{"compound": "YTeH", "space_group": "P-6m2, no. 187", "method": "PBEsol+SOC", "reciprocal of the direction-averaged inverse hole effective mass [m₀]": 0.179}
{"compound": "Li3PSe4", "space_group": "Pmn2_1, no. 31", "method": "DFT (r2SCAN)", "reciprocal of the direction-averaged inverse hole effective mass [m₀]": 1.167}
{"compound": "Ag3In2GaO6", "space_group": "C2/m, no. 12", "method": "DFT (PBEsol)", "remark": "doubtful", "reciprocal of the direction-averaged inverse hole effective mass [m₀]": 0.764}
{"compound": "KAlS2", "space_group": "Ama2, no. 40", "method": "DFT (PBEsol)", "remark": "doubtful", "reciprocal of the direction-averaged inverse hole effective mass [m₀]": 2.012}
{"compound": "K4Sr4AsPBi2", "space_group": "I4mm, no. 107", "method": "DFT (PBEsol)", "remark": "doubtful", "reciprocal of the direction-averaged inverse hole effective mass [m₀]": 1.140}
{"compound": "NaLuTe2", "space_group": "R-3m", "method": "DFT (PBEsol)", "reciprocal of the direction-averaged inverse hole effective mass [m₀]": 0.281, "G_Hill [GPa]": 20.73, "VRH-averaged elastic modulus E [GPa]": 51.49, "second-order elastic constant C11 [GPa]": 71.07, "second-order elastic constant C12 [GPa]": 18.45}
{"compound": "In2AlGaB2P6", "space_group": "P1, no. 1", "method": "r2SCAN+rVV10", "reciprocal of the direction-averaged inverse hole effective mass [m₀]": 0.267, "InGaBP3–InAlBP3 mixing energy (Cm endmembers as reference) [meV atom⁻¹]": 0.148}
{"compound": "RaPdF6", "space_group": "R-3m, no. 166", "method": "DFT (PBEsol)", "reciprocal of the direction-averaged inverse hole effective mass [m₀]": 5.086, "G_Hill [GPa]": 20.88, "VRH-averaged elastic modulus E [GPa]": 55.01, "second-order elastic constant C11 [GPa]": 78.34, "second-order elastic constant C12 [GPa]": 34.97}
{"compound": "NaIrS2", "space_group": "R3m, no. 160", "method": "BLYP", "reciprocal of the direction-averaged inverse hole effective mass [m₀]": 1.089}
{"compound": "BaPdO3", "space_group": "P6_3/mmc, no. 194", "method": "DFT (PBEsol)", "reciprocal of the direction-averaged inverse hole effective mass [m₀]": 2.917, "energy difference ΔE with respect to the P63mc phase [meV atom⁻¹]": 15.44}
{"compound": "In2Ga2BAs5", "space_group": "I-4m2, no. 119", "method": "LAK", "reciprocal of the direction-averaged inverse hole effective mass [m₀]": 0.126}
{"compound": "Ga4BNP4", "space_group": "Cm, no. 8", "method": "DFT (r2SCAN)", "reciprocal of the direction-averaged inverse hole effective mass [m₀]": 0.252}